Calculated properties

formula  case  theory  remark  I_IR per cell (E ⊥ surface) [km/mol]
a-SiO2 surface at a coverage of 4.1 OH/nm²  band of the bend of OH bonded to Si (mixed with the Si-O stretch of OH bonded to Si; the highest in wavenumber of 3 such; one mode per cell) at the reacting site after the step O-H* + O-MoCl4* → (O)2MoCl3* + HCl (earlier: MoCl5 binds at O-H and loses Cl as HCl), simulation cell of 1.5 nm²  r2SCAN+rVV10  not checked against measurements; one small patch, and a learned potential made the glass; the product may have lower forms  41